Task: estimate the r2SCAN meta-GGA result for NaLiZnTe2 (P3m1).
Answer: volume 26 Å3/atom

Task: estimate the r2SCAN meta-GGA result for Pb3Ru4O13 (Pmma).
Answer: formation energy from the elements -1.2 eV/atom

Task: estimate the r2SCAN+rVV10 result for cubic U₄N₇ (Fd3̄m).
Answer: largest atomic magnetic moment 1.12 μ_B, μ_0M_s 0.24 T and energy of the lowest non-ferromagnetic order relative to the ferromagnetic state 21 meV per magnetic atom

Task: estimate the r2SCAN, without spin-orbit coupling, over all directions result for tetragonal ZnGa₂SiAs₄ (I4̄2m).
Answer: electron band mass 0.15 m_e

Q: What does r2SCAN+rVV10 give for orthorhombic K₂P₃ (Fmmm)?
A: The net spin moment is 0.0 μB/atom.

Q: What does r2SCAN meta-GGA give for orthorhombic LaScSiS (Cmcm)?
A: The formation energy from the elements is -1.6 eV/atom.

Task: estimate the r2SCAN+rVV10 result for tetragonal ZnBe₄Se₅ (I4̄).
Answer: elastic shear modulus 50 GPa and E 124 GPa

Task: estimate the r2SCAN meta-GGA result for the (0 1 0) facet of orthorhombic K₂(NO₂)(NO₃) (Pmn2₁).
Answer: specific surface energy 0.2 J m-2

Task: estimate the r2SCAN meta-GGA result for the (2 1 1) facet of cubic discandium carbide (Sc₂C) (Fd3̄m).
Answer: specific surface energy 1.7 J m-2

Q: What does r2SCAN meta-GGA give for monoclinic SiPN₃ (Cc)?
A: The formation energy from the elements is -0.8 eV/atom.

Q: What does HSE06 hybrid DFT give for orthorhombic K₇BaSbTe₃ (Immm)?
A: The computed electronic band gap is 1.6 eV.

Q: What does r2SCAN+rVV10, without spin-orbit coupling, averaged at 300 K, over all directions give for cubic beryllium telluride (BeTe) (F4̄3m)?
A: The direction-averaged hole mass is 0.41 m_e.

Task: estimate the the study of adsorption in HSE06+D4 (starting from r2SCAN's structures) result for the (010) surface of Cu2NiGe (Pmmn).
Answer: E_ads(H) from HSE06+D4 -0.58 eV

Task: estimate the r2SCAN+U result for triclinic Ba₃La₇Cr₇Ti₃O₃₀ (P1).
Answer: formation energy from the elements -3.3 eV/atom

Q: What does r2SCAN+rVV10 give for CdInAlGeN4 (Pc)?
A: The formation energy from the elements is -0.5 eV/atom.

Task: estimate the r2SCAN+rVV10 result for rhombohedral ordered Sn₀.₅Si₀.₅F₃ (R3̄).
Answer: formation energy from the elements -3.1 eV/atom

Task: estimate the r2SCAN meta-GGA result for rhombohedral KLa₄AsTe₄ (R3̄m).
Answer: net spin moment 0.0 μB/atom

Q: What does HSE06 hybrid DFT give for cubic Y₃AgF₁₀ (Fm3̄m)?
A: The computed min. direct gap is 6.09 eV.

Q: What does r2SCAN+rVV10 give for GdSb17As6TeS35 (P1) (remark: the magnetic order is undecided)?
A: The largest atomic magnetic moment is 6.98 μ_B, the μ_0M_s is 0.06 T and the energy of the lowest non-ferromagnetic order relative to the ferromagnetic state is 0.0 meV per magnetic atom.

Task: estimate the r2SCAN meta-GGA result for the (101) surface of Zr8O3N2 (C2/m).
Answer: specific surface energy 1.7 J m-2

Q: What does r2SCAN meta-GGA give for monoclinic Rb₉Cu₉W₂S₁₃ (P2₁)?
A: The net spin moment is 0.0 μB/atom.

Q: What does r2SCAN meta-GGA give for orthorhombic cobalt diboride (CoB₂) (Pmmn)?
A: The formation energy from the elements is 0.0 eV/atom.

Q: What does r2SCAN meta-GGA give for the (1 0 0) facet of tetragonal CaCu₄Zn₅In₂ (P4/mbm)?
A: The specific surface energy is 1.2 J m-2.

Q: What does r2SCAN meta-GGA give for the (1 1 2) facet of tetragonal LaNdWO₆ (I4₁cd)?
A: The specific surface energy is 0.8 J m-2.

Task: estimate the r2SCAN+U+rVV10 result for monoclinic copper zirconate (CuZrO₃) (P2₁/c).
Answer: formation energy from the elements -2.5 eV/atom

Q: What does r2SCAN meta-GGA give for trigonal V₅S₆ (P3̄1c)?
A: The volume is 16 Å3/atom.

Task: estimate the r2SCAN meta-GGA result for the (1 1 2) facet of monoclinic Sr₂ZnTaO₅F (Pc).
Answer: specific surface energy 1.1 J m-2

Task: estimate the r2SCAN meta-GGA result for the (111) surface of MgAuGa (F-43m).
Answer: specific surface energy 0.8 J m-2

Task: estimate the r2SCAN meta-GGA result for hexagonal LiTaMo₃S₈ (P6₃/mmc).
Answer: formation energy from the elements -1.1 eV/atom

Task: estimate the the study of adsorption in HSE06+D4 (starting from r2SCAN's structures) result for the (0 1 0) facet of orthorhombic VRh₄Zn₅ (Cmmm).
Answer: E_ads(H) from HSE06+D4 -0.07 eV, HSE06-D4 adsorption energy of CO -0.49 eV and HSE06+D4 adsorption energy difference ΔE_H* − ΔE_CO* 0.43 eV

Q: What does r2SCAN meta-GGA give for the (1 0 1̄) facet of monoclinic Na₂(NO₂)(NO₃) (C2)?
A: The specific surface energy is 0.2 J m-2.

Task: estimate the r2SCAN meta-GGA result for rhombohedral Tl₃BiSe₃ (R3m).
Answer: volume 32 Å3/atom